Calculated properties

When Pb_Fe (next to 8 Fe) in iron silicide (Fe11Si5) (Pm-3m, No. 221) (1-in-22 replacement) is calculated with r2SCAN, the density of states within about 0.4 eV of the Fermi level is 0.656 states/eV per atom, the spin polarisation near the Fermi level is 10.06 %, the net spin moment of the cell is 23.12 μB and the largest spin moment on one atom is 2.937 μB. When Ag_Ni in yttrium rhodium nickel boride (YRh2NiB) (P2/m, No. 10) (1-in-6 replacement) is calculated with r2SCAN, the density of states within about 0.4 eV of the Fermi level is 0.279 states/eV per atom. When Ta_Mo in TiNbMo intermetallic (P3m1, No. 156) (1-in-9 replacement) is calculated with r2SCAN, the density of states within about 0.4 eV of the Fermi level is 1.105 states/eV per atom. When Co_Pd in niobium palladium silicide (NbPdSi) (Pnma, No. 62) (1-in-8 replacement) is calculated with r²SCAN+rVV10, the density of states within about 0.4 eV of the Fermi level is 0.534 states/eV per atom. When AuCu6Ga intermetallic (P-6m2, No. 187) is calculated with SCAN, the density of states within about 0.4 eV of the Fermi level is 0.266 states/eV per atom. When NbPdTe2 (P21/c) is calculated with rVV10, the density of states within about 0.4 eV of the Fermi level is 0.528 states/eV per atom, the shear modulus (Hill average) is 16.42 GPa, the Young's modulus (Hill average) is 43.67 GPa and the Poisson's ratio (Hill average) is 0.329. We ran PBEsol on V_Ga (q = 0) (site 2 of 3) in ZrCu6Ga6 intermetallic (C2/m, No. 12) (calculated in a cell of 26 atoms) and found that its density of states within about 0.4 eV of the Fermi level is 0.332 states/eV per atom. We ran PBEsol on Ag_Mg (site 2 of 3) in Mg5RhCu4 intermetallic (P4/mmm, No. 123) (1-in-20 replacement) and found that its density of states within about 0.4 eV of the Fermi level is 0.311 states/eV per atom.